When BP (Fm-3m, No. 225) is calculated with DFT (PBE) (remark: doubtful: it includes the strain energy of another functional's geometry), the ΔE relative to the ZB phase is 1085 meV atom⁻¹.
We ran DFT-LDA on wurtzite ZnS (hexagonal wurtzite as starting point) and found that its ΔE relative to the ZB phase is 3.34 meV atom⁻¹.
When 15R-SiC (R3m, No. 160) is calculated with PBE+D3(BJ) (remark: doubtful: it includes the strain energy of another functional's geometry), the ΔE relative to the ZB phase is -0.46 meV atom⁻¹.
When wurtzite CdTe (P63mc, No. 186) is calculated with PET-OMat-S (machine-learned potential), the ΔE relative to the ZB phase is 1.64 meV atom⁻¹.
When wurtzite ZnSe is calculated with r2SCAN meta-GGA, the ΔE relative to the ZB phase is 4.29 meV atom⁻¹.
We ran Stillinger-Weber (force field) on wurtzite CdS and found that its ΔE relative to the ZB phase is 0.00 meV atom⁻¹.
When HgS (P3121) is calculated with PET-OMAD-S (machine-learned potential), the ΔE relative to the ZB phase is 110.9 meV atom⁻¹.
We ran DFT (PBE) on wurtzite InSb (P63mc, No. 186) (relaxed from Cmc2_1) and found that its ΔE relative to the ZB phase is 12.06 meV atom⁻¹.
We ran rSCAN on wurtzite CdSe (P63mc) and found that its ΔE relative to the ZB phase is 0.14 meV atom⁻¹.